Simulation summary

PET-OMat-S (machine-learned potential) gives orthorhombic Ti3NiSi4 (Pmc2_1, orthorhombic) a bulk modulus of 144 GPa. DFT (PBEsol) predicts that orthorhombic Bi4O4TeSe (Cmmm, orthorhombic) has a bulk modulus of 83 GPa. SevenNet-0 (machine-learned potential) gives monoclinic HfZrTi2Si4 (Pm, monoclinic) a bulk modulus of 140 GPa. MACE-MPA-0 (machine-learned potential) predicts that SrZn2AsSb (P3m1) has a bulk modulus of 48 GPa. MACE-MPA-0+D3(BJ) (machine-learned potential) gives Ga5P4As (Cm) a bulk modulus of 84 GPa. DFT (PBEsol) gives orthorhombic Ru2CoAl3 (Cmmm, orthorhombic) a bulk modulus of 208 GPa. PET-MAD-S 1.6 (machine-learned potential) gives cubic Cs4SnPb3I12 (Im-3m, cubic) a bulk modulus of 15 GPa. GFN1-xTB (tight binding) predicts that monoclinic SnSi5 (P2_1/m, monoclinic) has a bulk modulus of 82 GPa.